formula, theory, d_min(Rh_ads-Rh_surf) [Å], minimum adsorbate–surface C–Rh distance [Å], minimum adsorbate–surface H–Rh distance [Å], intra-adsorbate Rh–O bond length [Å], intra-adsorbate C–O bond length [Å], intra-adsorbate Rh–H bond length [Å]
RhH(CO) on the (111) surface of rhodium, rev-vdW-DF2, 2.49, 2.02, 1.84, 2.20, 1.24, 1.67